Calculated properties

Pd_5 on W(110)-(2×1)-O (0.5 ML, threefold hollow sites), most stable configuration found, no reaction with the surface by DFT-PBEsol (remark: the same calculation in r2SCAN+rVV10 missed its lab check; a larger cell may hold a lower, longer shape; rests on an intact structure that is metastable against reacting with the surface; the flat form isn't level) => per-atom dissociation energy of the supported cluster into isolated adatoms -0.28 eV, dissociation energy for loss of one atom as an isolated adatom -0.37 eV, E_f/atom, referenced to the bulk metal 0.52 eV, binding energy per atom relative to free atoms (positive = bound) 3.92 eV, energy cost of dividing into two surface-bound clusters with 3 and 2 atoms -1.99 eV
Sn2 cluster adsorbed on monolayer MoSe2, most stable configuration found, no reaction with the surface by HSE06+D3(BJ)//r2SCAN+rVV10 (remark: the same calculation in r2SCAN+rVV10 missed its lab check) => per-atom dissociation energy of the supported cluster into isolated adatoms 0.82 eV, dissociation energy for loss of one atom as an isolated adatom 1.63 eV, binding energy per atom relative to free atoms (positive = bound) 2.14 eV
a 2-atom Fe cluster on α-cristobalite SiO2(101) with 4.9 single silanols per nm², lowest form found, unreacted with the surface by DFT-PBEsol (remark: the same calculation in r2SCAN+rVV10 missed its lab check; rests on an intact structure that is metastable against reacting with the surface) => per-atom dissociation energy of the supported cluster into isolated adatoms 1.30 eV, dissociation energy for loss of one atom as an isolated adatom 2.59 eV, E_f/atom, referenced to the bulk metal 3.59 eV, binding energy per atom relative to free atoms (positive = bound) 2.06 eV
Bi_4 cluster on the bare WC(0001) surface with W as the outermost layer, most stable configuration found, no reaction with the surface by r2SCAN+rVV10 (remark: this method missed its lab check; a larger cell may hold a lower, longer shape) => per-atom dissociation energy of the supported cluster into isolated adatoms 0.07 eV, dissociation energy for loss of one atom as an isolated adatom 0.07 eV, binding energy per atom relative to free atoms (positive = bound) 4.25 eV, energy cost of dividing into two surface-bound clusters with 2 and 2 atoms 0.45 eV
Pd2 cluster adsorbed on monolayer MoTe2, most stable configuration found, no reaction with the surface by HSE06+D3(BJ)//r2SCAN+rVV10 (remark: the same calculation in r2SCAN+rVV10 missed its lab check) => per-atom dissociation energy of the supported cluster into isolated adatoms -0.14 eV, dissociation energy for loss of one atom as an isolated adatom -0.28 eV, binding energy per atom relative to free atoms (positive = bound) 2.50 eV
a 4-atom Nb cluster on Rh(111), lowest form found, unreacted with the surface by DFT-PBEsol (remark: the same calculation in r2SCAN+rVV10 missed its lab check) => per-atom dissociation energy of the supported cluster into isolated adatoms -0.29 eV, dissociation energy for loss of one atom as an isolated adatom -0.45 eV, E_f/atom, referenced to the bulk metal 0.32 eV, energy cost of dividing into two surface-bound clusters with 2 and 2 atoms -0.36 eV
supported Sb_4 cluster on bare MgO(100), most stable configuration found, no reaction with the surface by rev-vdW-DF2 (remark: the same calculation in r2SCAN+rVV10 missed its lab check) => per-atom dissociation energy of the supported cluster into isolated adatoms 1.87 eV, dissociation energy for loss of one atom as an isolated adatom 2.90 eV, binding energy per atom relative to free atoms (positive = bound) 2.57 eV, energy cost of dividing into two surface-bound clusters with 2 and 2 atoms 2.57 eV
Pt(111)-supported Sb5 cluster, most stable configuration found, no reaction with the surface by r2SCAN+rVV10 (remark: this method missed its lab check; a larger cell may hold a lower, longer shape; the program warned about an electronic state) => per-atom dissociation energy of the supported cluster into isolated adatoms -0.48 eV, dissociation energy for loss of one atom as an isolated adatom -0.69 eV, binding energy per atom relative to free atoms (positive = bound) 4.56 eV, energy cost of dividing into two surface-bound clusters with 3 and 2 atoms -0.90 eV
a 2-atom Ir cluster on Ge(100)-(2×1), with one H on each dimer atom, lowest form found, including any reaction with the surface by r2SCAN+rVV10 (remark: this method missed its lab check; it reacts with the surface, and a lower structure may well be missing) => per-atom dissociation energy of the supported cluster into isolated adatoms 0.63 eV, E_f/atom, referenced to the bulk metal 1.30 eV
a 6-atom In cluster on monolayer 1T-PtSe2, lowest form found, unreacted with the surface by HSE06+D3(BJ)//r2SCAN+rVV10 (remark: the same calculation in r2SCAN+rVV10 missed its lab check; the program warned about an electronic state) => per-atom dissociation energy of the supported cluster into isolated adatoms 0.30 eV, binding energy per atom relative to free atoms (positive = bound) 2.13 eV, energy cost of dividing into two surface-bound clusters with 4 and 2 atoms 0.85 eV
a 5-atom Mg cluster on bare CoSi2(111), ending in a Si-Co-Si trilayer, lowest form found, unreacted with the surface by RPBE (remark: the same calculation in r2SCAN+rVV10 missed its lab check; a larger cell may hold a lower, longer shape) => per-atom dissociation energy of the supported cluster into isolated adatoms -0.67 eV, dissociation energy for loss of one atom as an isolated adatom -1.50 eV, E_f/atom, referenced to the bulk metal -0.32 eV, binding energy per atom relative to free atoms (positive = bound) 1.65 eV, energy cost of dividing into two surface-bound clusters with 3 and 2 atoms -1.98 eV
supported Re_5 cluster on bare TiC(100), most stable configuration found, no reaction with the surface by DFT-PBEsol (remark: the same calculation in r2SCAN+rVV10 missed its lab check) => per-atom dissociation energy of the supported cluster into isolated adatoms 1.38 eV, dissociation energy for loss of one atom as an isolated adatom 1.00 eV, E_f/atom, referenced to the bulk metal 1.89 eV, binding energy per atom relative to free atoms (positive = bound) 6.89 eV, energy cost of dividing into two surface-bound clusters with 3 and 2 atoms 3.90 eV
Ti(0001)-supported Zn4 cluster, most stable configuration found, no reaction with the surface by RPBE (remark: the same calculation in r2SCAN+rVV10 missed its lab check; a larger cell may hold a lower, longer shape; the slab's magnetism may be an artefact) => per-atom dissociation energy of the supported cluster into isolated adatoms 0.04 eV, dissociation energy for loss of one atom as an isolated adatom 0.02 eV, E_f/atom, referenced to the bulk metal -0.49 eV, binding energy per atom relative to free atoms (positive = bound) 1.23 eV, energy cost of dividing into two surface-bound clusters with 2 and 2 atoms 0.07 eV
molybdenum cluster (n = 2) on a bare monoclinic-phase ZrO2(-111) substrate, most stable configuration found, no reaction with the surface by HSE06+D3(BJ)//r2SCAN+rVV10 (remark: the same calculation in r2SCAN+rVV10 missed its lab check; rests on an intact structure that is metastable against reacting with the surface) => per-atom dissociation energy of the supported cluster into isolated adatoms 1.33 eV, dissociation energy for loss of one atom as an isolated adatom 2.65 eV
supported Bi_2 cluster on bare GaN(10-10), most stable configuration found, no reaction with the surface by rev-vdW-DF2 (remark: the same calculation in r2SCAN+rVV10 missed its lab check) => per-atom dissociation energy of the supported cluster into isolated adatoms 0.73 eV, dissociation energy for loss of one atom as an isolated adatom 1.46 eV, binding energy per atom relative to free atoms (positive = bound) 3.00 eV
Fe_2 on fully CH3-terminated Si(111) (one CH3 on each top Si atom), most stable configuration found, no reaction with the surface by rev-vdW-DF2 (remark: the same calculation in r2SCAN+rVV10 missed its lab check; may include a change of the surface itself; an atom lies within the surface; the lowest form lies wholly beneath the top layer; the flat form isn't level) => per-atom dissociation energy of the supported cluster into isolated adatoms 0.11 eV, dissociation energy for loss of one atom as an isolated adatom 0.22 eV
Zn_3 on clean β-Mo2N(001), most stable configuration found, no reaction with the surface by RPBE (remark: the same calculation in r2SCAN+rVV10 missed its lab check) => per-atom dissociation energy of the supported cluster into isolated adatoms 0.00 eV, dissociation energy for loss of one atom as an isolated adatom 0.37 eV, E_f/atom, referenced to the bulk metal -0.09 eV, binding energy per atom relative to free atoms (positive = bound) 0.83 eV
a 3-atom Pt cluster on bare rutile TiO2(110), lowest form found, unreacted with the surface by DFT-PBEsol (remark: the same calculation in r2SCAN+rVV10 missed its lab check; depends on the slab's thickness) => per-atom dissociation energy of the supported cluster into isolated adatoms 1.45 eV, dissociation energy for loss of one atom as an isolated adatom 2.65 eV, E_f/atom, referenced to the bulk metal 2.26 eV
Re cluster of 6 atoms on the hydroxylated α-Al2O3(0001) surface, with 15.3 bridging OH per nm², most stable configuration found, no reaction with the surface by rev-vdW-DF2 (remark: the same calculation in r2SCAN+rVV10 missed its lab check; rests on an intact structure that is metastable against reacting with the surface) => per-atom dissociation energy of the supported cluster into isolated adatoms 4.25 eV, dissociation energy for loss of one atom as an isolated adatom 6.49 eV, E_f/atom, referenced to the bulk metal 3.23 eV, binding energy per atom relative to free atoms (positive = bound) 4.85 eV, energy cost of dividing into two surface-bound clusters with 4 and 2 atoms 7.30 eV, energy cost of dividing into two surface-bound clusters with 3 and 3 atoms 7.96 eV
Sb_6 on bare wz-ZnO(10-10), most stable configuration found, no reaction with the surface by rev-vdW-DF2 (remark: the same calculation in r2SCAN+rVV10 missed its lab check; a larger cell may hold a lower, longer shape; the flat form isn't level) => per-atom dissociation energy of the supported cluster into isolated adatoms 1.01 eV, dissociation energy for loss of one atom as an isolated adatom 1.59 eV, binding energy per atom relative to free atoms (positive = bound) 2.92 eV, energy cost of dividing into two surface-bound clusters with 4 and 2 atoms 0.55 eV, energy cost of dividing into two surface-bound clusters with 3 and 3 atoms 1.04 eV
a 6-atom Mg cluster on Ru(0001), with a full layer of H in fcc hollows, lowest form found, unreacted with the surface by DFT-PBEsol (remark: the same calculation in r2SCAN+rVV10 missed its lab check; a cluster changed between flat and heaped in this method) => per-atom dissociation energy of the supported cluster into isolated adatoms 0.21 eV, dissociation energy for loss of one atom as an isolated adatom 0.32 eV, E_f/atom, referenced to the bulk metal -0.03 eV, binding energy per atom relative to free atoms (positive = bound) 1.74 eV, energy cost of dividing into two surface-bound clusters with 4 and 2 atoms 0.45 eV, energy cost of dividing into two surface-bound clusters with 3 and 3 atoms -0.07 eV
supported Re_6 cluster on bare TaC(100), most stable configuration found, no reaction with the surface by RPBE (remark: the same calculation in r2SCAN+rVV10 missed its lab check) => per-atom dissociation energy of the supported cluster into isolated adatoms 1.87 eV, dissociation energy for loss of one atom as an isolated adatom 1.73 eV, E_f/atom, referenced to the bulk metal 1.55 eV, binding energy per atom relative to free atoms (positive = bound) 5.49 eV, energy cost of dividing into two surface-bound clusters with 4 and 2 atoms 2.02 eV, energy cost of dividing into two surface-bound clusters with 3 and 3 atoms 3.20 eV
supported Au_4 cluster on bare RuO2(110), most stable configuration found, no reaction with the surface by DFT-PBEsol (remark: the same calculation in r2SCAN+rVV10 missed its lab check; the slab's magnetism may be an artefact) => per-atom dissociation energy of the supported cluster into isolated adatoms 0.97 eV, dissociation energy for loss of one atom as an isolated adatom 1.19 eV, E_f/atom, referenced to the bulk metal 0.88 eV, binding energy per atom relative to free atoms (positive = bound) 2.85 eV, energy cost of dividing into two surface-bound clusters with 2 and 2 atoms 0.53 eV
a 4-atom W cluster on bare hexagonal La2O3(0001), lowest form found, unreacted with the surface by r2SCAN+rVV10 (remark: this method missed its lab check) => per-atom dissociation energy of the supported cluster into isolated adatoms 2.74 eV, dissociation energy for loss of one atom as an isolated adatom 3.79 eV, E_f/atom, referenced to the bulk metal 3.44 eV, binding energy per atom relative to free atoms (positive = bound) 4.91 eV, energy cost of dividing into two surface-bound clusters with 2 and 2 atoms 4.77 eV
supported Bi_4 cluster on SiC(0001) (4H polytype, one terminal H on every top Si site), most stable configuration found, no reaction with the surface by r2SCAN+rVV10 (remark: this method missed its lab check; rests on an intact structure that is metastable against reacting with the surface) => per-atom dissociation energy of the supported cluster into isolated adatoms 1.91 eV, dissociation energy for loss of one atom as an isolated adatom 3.32 eV
Mn_6 on O-terminated TiN(111), O filling every site of the next N layer, most stable configuration found, no reaction with the surface by DFT-PBEsol (remark: the same calculation in r2SCAN+rVV10 missed its lab check; a larger cell may hold a lower, longer shape; an idealized termination) => per-atom dissociation energy of the supported cluster into isolated adatoms -0.19 eV, dissociation energy for loss of one atom as an isolated adatom -0.07 eV, binding energy per atom relative to free atoms (positive = bound) 2.84 eV, energy cost of dividing into two surface-bound clusters with 4 and 2 atoms 0.16 eV, energy cost of dividing into two surface-bound clusters with 3 and 3 atoms -0.04 eV
3-atom Sb cluster on bare C54-TiSi2(001), putative global minimum, including any reaction with the surface by DFT-PBEsol (remark: the same calculation in r2SCAN+rVV10 missed its lab check; it reacts with the surface, and a lower structure may well be missing; the thin slab distorts; the surface is metastable, as it has a lower form) => per-atom dissociation energy of the supported cluster into isolated adatoms -0.30 eV, binding energy per atom relative to free atoms (positive = bound) 4.06 eV
a 2-atom Sb cluster on bare cubic TaN(100), distorted, lowest form found, unreacted with the surface by RPBE (remark: the same calculation in r2SCAN+rVV10 missed its lab check; a soft, vacancy-free slab, unlike the real crystal) => per-atom dissociation energy of the supported cluster into isolated adatoms 0.37 eV, dissociation energy for loss of one atom as an isolated adatom 0.74 eV
supported Mg_2 cluster on bare ZrN(100), most stable configuration found, no reaction with the surface by RPBE (remark: the same calculation in r2SCAN+rVV10 missed its lab check) => per-atom dissociation energy of the supported cluster into isolated adatoms 0.21 eV, dissociation energy for loss of one atom as an isolated adatom 0.41 eV, E_f/atom, referenced to the bulk metal 0.52 eV, binding energy per atom relative to free atoms (positive = bound) 0.81 eV
a 6-atom Co cluster on bare IrO2(110), lowest form found, unreacted with the surface by RPBE (remark: the same calculation in r2SCAN+rVV10 missed its lab check; may include a change of the surface itself; the thin slab distorts) => per-atom dissociation energy of the supported cluster into isolated adatoms 0.46 eV, dissociation energy for loss of one atom as an isolated adatom 0.07 eV, E_f/atom, referenced to the bulk metal 0.78 eV, binding energy per atom relative to free atoms (positive = bound) 3.57 eV, energy cost of dividing into two surface-bound clusters with 4 and 2 atoms 0.26 eV
a 4-atom Cu cluster on bare monoclinic WO3(001), lowest form found, unreacted with the surface by DFT-PBEsol (remark: the same calculation in r2SCAN+rVV10 missed its lab check; the flat form isn't level) => per-atom dissociation energy of the supported cluster into isolated adatoms -0.41 eV, dissociation energy for loss of one atom as an isolated adatom -0.31 eV, E_f/atom, referenced to the bulk metal 0.95 eV, binding energy per atom relative to free atoms (positive = bound) 3.13 eV, energy cost of dividing into two surface-bound clusters with 2 and 2 atoms 0.07 eV
a 2-atom Mn cluster on bare InP(110), lowest form found, unreacted with the surface by DFT-PBEsol (remark: the same calculation in r2SCAN+rVV10 missed its lab check; an atom lies within the surface; the intact adatom is only metastable; a much lower form may have been missed; rests on an intact structure that is metastable against reacting with the surface; the heaped form may be barely stable, or a saddle) => per-atom dissociation energy of the supported cluster into isolated adatoms 0.36 eV, dissociation energy for loss of one atom as an isolated adatom 0.71 eV